DFT results

1. substitutional Ni on the Sc sublattice at the Σ3 (112)[1-10] symmetric tilt boundary in L12 Al3Sc, solute coverage 0.61 atoms/nm²: LAK + Landauer transport (remark: the same calculation in r2SCAN missed its lab check on pure metals' clean boundaries; may not be converged) ΔRA relative to the clean boundary 0.13 fΩ m², RA 1.91 fΩ m², ⟨R⟩, average electron reflection probability 51.7 %, areal Landauer conductance 0.2711 ×10¹⁵ S/m²
2. substitutional W on the Al site at the Σ5(210)[001] symmetric tilt grain boundary of CsCl-type NiAl, solute coverage 5.45 atoms/nm²: LAK + Landauer transport (remark: the same calculation in r2SCAN missed its lab check on pure metals' clean boundaries; may not be converged) ΔRA relative to the clean boundary 0.771 fΩ m², RA 1.62 fΩ m², ⟨R⟩, average electron reflection probability 62.2 %, areal Landauer conductance 0.3834 ×10¹⁵ S/m²
3. B solute at the Σ5(001) twist GB in bcc W, interstitial, 1.99 solute atoms/nm²: PBEsol + spin-orbit coupling + Landauer transport (remark: the same calculation in r2SCAN missed its lab check on pure metals' clean boundaries; may not be converged) ΔRA relative to the clean boundary -0.12 fΩ m², RA 2.14 fΩ m², ⟨R⟩, average electron reflection probability 63.5 %, areal Landauer conductance 0.2974 ×10¹⁵ S/m²
4. fluorine at the Σ17 (410)[001] symmetric tilt grain boundary in fcc copper, sitting substitutionally on Cu positions, solute excess counted as 1.26 solute atoms per nm²: LAK + Landauer transport (remark: the same calculation in r2SCAN missed its lab check on pure metals' clean boundaries; may not be converged) ΔRA relative to the clean boundary 0.118 fΩ m², RA 0.251 fΩ m², ⟨R⟩, average electron reflection probability 22.1 %, areal Landauer conductance 0.8814 ×10¹⁵ S/m²
5. Ru at the Σ3 (111)[1-10] symmetric tilt grain boundary (coherent twin) in fcc Rh, substituting for Rh, 1.33 solute atoms per nm²: PBEsol + Landauer transport (remark: the same calculation in r2SCAN missed its lab check on pure metals' clean boundaries; the solute hardly binds there; the solute's site lies off the boundary plane; may not be converged) ΔRA relative to the clean boundary 0.0114 fΩ m², RA 0.0893 fΩ m², ⟨R⟩, average electron reflection probability 16.4 %, areal Landauer conductance 1.838 ×10¹⁵ S/m²
6. O solute at the Σ9 (221)[1-10] STGB in fcc Ir, sitting substitutionally on Ir positions, solute excess counted as 1.13 solute atoms per nm²: PBEsol + Landauer transport (remark: the same calculation in r2SCAN missed its lab check on pure metals' clean boundaries; may not be converged) ΔRA relative to the clean boundary 0.051 fΩ m², RA 0.661 fΩ m², ⟨R⟩, average electron reflection probability 56.6 %, areal Landauer conductance 0.8569 ×10¹⁵ S/m²
7. Mg at the Σ3 (111)[1-10] symmetric tilt grain boundary (coherent twin) in fcc Al, substituting for Al, 1.21 solute atoms per nm²: PBEsol + Landauer transport (remark: the same calculation in r2SCAN missed its lab check on pure metals' clean boundaries; the solute hardly binds there; the solute's site lies off the boundary plane; may not be converged) ΔRA relative to the clean boundary 0.008 fΩ m², RA 0.140 fΩ m², ⟨R⟩, average electron reflection probability 17.1 %, areal Landauer conductance 1.221 ×10¹⁵ S/m²
8. interstitial S at a high-Σ asymmetric grain boundary in bcc Mo (Σ75, (3 -4 0)/(2 -11 10), 52.2°), site ranked 85 of 93 by stability with a machine-learned interatomic potential (1 = most stable), 0.67 solute atoms/nm²: r2SCAN + Landauer transport (remark: this method missed its lab check on pure metals' clean boundaries; the solute changed the boundary's structure) ΔRA relative to the clean boundary 0.107 fΩ m², RA 1.05 fΩ m², mean reflection coefficient for electrons arriving from the (3 -4 0) grain 55.7 %, mean reflection coefficient for electrons arriving from the (2 -11 10) grain 55.0 %, areal Landauer conductance 0.5262 ×10¹⁵ S/m²
9. Mn on the Si site at the (101) twin boundary in MnP-type NiSi, solute coverage 1.98 atoms/nm²: r2SCAN + Landauer transport (remark: this method missed its lab check on pure metals' clean boundaries; a lower structure may exist; what a magnetic solute adds depends strongly on the functional; may not be converged) ΔRA relative to the clean boundary 0.79 fΩ m², RA 2.46 fΩ m², ⟨R⟩, average electron reflection probability 60.6 %, areal Landauer conductance 0.2463 ×10¹⁵ S/m²
10. substitutional Co on the Ru site at the Σ5(210)[001] symmetric tilt grain boundary of CsCl-type RuAl, solute coverage 0.84 atoms/nm²: LDA + Landauer transport (remark: the same calculation in r2SCAN missed its lab check on pure metals' clean boundaries; what a magnetic solute adds depends strongly on the functional; may not be converged) ΔRA relative to the clean boundary 0.11 fΩ m², RA 1.79 fΩ m², ⟨R⟩, average electron reflection probability 70.6 %, areal Landauer conductance 0.3937 ×10¹⁵ S/m²